Simulation summary

According to r2SCANh, Zn₇Mg₈GeSi₁₆As₃₂ (I-4) has a theoretical Eg^SOC of 0.62 eV, a calculated density of 4.11 g cm⁻³ and a ΔE vs. competing phases of 37 meV atom⁻¹.
According to HSE06, Ga₇InN₈ (Cm) has a theoretical Eg^SOC of 2.66 eV.
According to r2SCANh, Ti₁₆GaBi₇O₄₄ (P1) has a theoretical Eg^SOC of 3.45 eV, a calculated density of 6.06 g cm⁻³ and a ΔE vs. competing phases of 28 meV atom⁻¹.
At the r2SCANh level, Ta₂₄Y₇ErN₄₈ (Cm) (remark: 4f levels left out) shows a theoretical Eg^SOC of 1.37 eV.
According to r2SCAN+U, NbTi₈AlCa₁₀Si₁₀O₅₀ (P-1) has a theoretical Eg^SOC of 3.50 eV.
According to r2SCANh, Sn₇ZnBa₈O₁₆ (Cm) has a theoretical Eg^SOC of 2.03 eV, a calculated density of 5.86 g cm⁻³ and a ΔE vs. competing phases of 106 meV atom⁻¹.
At the r2SCANh level, SnAg₈Ge₃Se₄S₈ (Cm) shows a theoretical Eg^SOC of 1.36 eV, a calculated density of 5.10 g cm⁻³ and a ΔE vs. competing phases of 13 meV atom⁻¹.
At the r2SCANh level, SnZr₇Bi₁₆O₄₀ (Cm) shows a theoretical Eg^SOC of 2.10 eV and a calculated density of 9.26 g cm⁻³.
At the r2SCANh level, Cd₁₆Bi₇LuSb₈O₄₈ (R3) shows a theoretical Eg^SOC of 3.13 eV, a calculated density of 7.93 g cm⁻³ and a ΔE vs. competing phases of 31 meV atom⁻¹.
According to r2SCANh, Ti₄SrBa₃O₁₂ (I4mm) has a theoretical Eg^SOC of 3.09 eV, a calculated density of 5.81 g cm⁻³ and a ΔE vs. competing phases of 6 meV atom⁻¹.
At the r2SCANh level, PbZn15Ge16O48 (R3) shows a theoretical Eg^SOC of 2.42 eV, a calculated density of 6.48 g cm⁻³ and a ΔE vs. competing phases of 48 meV atom⁻¹.
At the HSEsol level, CaMg24Zn7Te32 (P-43m) shows a theoretical Eg^SOC of 2.42 eV, a calculated density of 4.15 g cm⁻³ and a ΔE vs. competing phases of 25 meV atom⁻¹.
At the r2SCANh level, In₈Bi₇LaO₂₄ (P1) shows a theoretical Eg^SOC of 3.69 eV, a calculated density of 8.62 g cm⁻³ and a ΔE vs. competing phases of 44 meV atom⁻¹.
At the HSEsol level, CaMg7Ga16Te16Se16 (C2) shows a theoretical Eg^SOC of 2.24 eV, a calculated density of 4.83 g cm⁻³ and a ΔE vs. competing phases of 43 meV atom⁻¹.
According to HSE06, Al₆In₁₇LuO₃₆ (P1) has a theoretical Eg^SOC of 3.40 eV.
At the r2SCANh level, Zn₂₄Hg₇CaS₃₂ (Cm) shows a theoretical Eg^SOC of 2.49 eV, a calculated density of 4.97 g cm⁻³ and a ΔE vs. competing phases of 27 meV atom⁻¹.
At the HSE06 level, Ba24Sc23O56(AsO4) (Pm) shows a theoretical Eg^SOC of 3.28 eV.
According to HSE06+D3, WMo7F48 (Im-3m) has a theoretical Eg^SOC of 6.23 eV, a calculated density of 2.84 g cm⁻³ and a ΔE vs. competing phases of 24 meV atom⁻¹.
According to HSEsol, BiSn₁₆Mg₁₆As₁₆P₁₅ (C2) has a theoretical Eg^SOC of 1.39 eV, a calculated density of 4.15 g cm⁻³ and a ΔE vs. competing phases of 22 meV atom⁻¹.
According to r2SCANh, SnIn₈Si₇O₂₈ (Cm) has a theoretical Eg^SOC of 4.22 eV, a calculated density of 5.19 g cm⁻³ and a ΔE vs. competing phases of 36 meV atom⁻¹.
According to HSE06, Be₇Cd₂₄MgO₃₂ (Cm) has a theoretical Eg^SOC of 1.86 eV, a calculated density of 6.39 g cm⁻³ and a ΔE vs. competing phases of 74 meV atom⁻¹.
According to HSE06, In₁₂Sb₃AsO₂₈ (C2/m) has a theoretical Eg^SOC of 2.37 eV, a calculated density of 7.19 g cm⁻³ and a ΔE vs. competing phases of 58 meV atom⁻¹.
According to HSE06, AlGa₂₃Zn₂₄O₂₄N₂₄ (Cm) has a theoretical Eg^SOC of 1.82 eV.
At the HSEsol level, Tl8ZnSn7P8S32 (P1) shows a theoretical Eg^SOC of 2.22 eV, a calculated density of 4.59 g cm⁻³ and a ΔE vs. competing phases of 7 meV atom⁻¹.
According to r2SCANh, BaCa7Nb16O32 (Cm) has a theoretical Eg^SOC of 1.99 eV, a calculated density of 5.63 g cm⁻³ and a ΔE vs. competing phases of 15 meV atom⁻¹.
At the r2SCANh level, TlB₁₅As₈P₈ (C2) shows a theoretical Eg^SOC of 0.86 eV, a calculated density of 4.72 g cm⁻³ and a ΔE vs. competing phases of 163 meV atom⁻¹.
At the HSE06 level, Ta(NS2)8(AsF6)7F6 (C2/m) shows a theoretical Eg^SOC of 3.34 eV.
According to r2SCANh, Ag8Ga7AlO16 (C2/m) has a theoretical Eg^SOC of 1.98 eV, a calculated density of 7.21 g cm⁻³ and a ΔE vs. competing phases of 2 meV atom⁻¹.
According to HSE06, Cd₇MgO₈ (P3m1) has a theoretical Eg^SOC of 1.43 eV, a calculated density of 6.22 g cm⁻³ and a ΔE vs. competing phases of 33 meV atom⁻¹.
At the HSE06 level, Sc₃₁GaO₆₄ (Cm) shows a theoretical Eg^SOC of 5.28 eV.
At the HSE06 level, TaBi₁₅Ba₂₄O₆₄ (R3m) shows a theoretical Eg^SOC of 3.02 eV.
According to HSEsol, In₃₂Te₃₁SeS₁₆ (Cm) has a theoretical Eg^SOC of 1.62 eV, a calculated density of 5.31 g cm⁻³ and a ΔE vs. competing phases of 39 meV atom⁻¹.